DFT results

Task: estimate the DFT-r2SCAN result for CdThF6 in Fm-3m.
Answer: effective mass of electrons 0.73 m_e

Task: estimate the TASK result for tetragonal MoPbSe4 in I41/a.
Answer: effective mass of electrons 2.08 m_e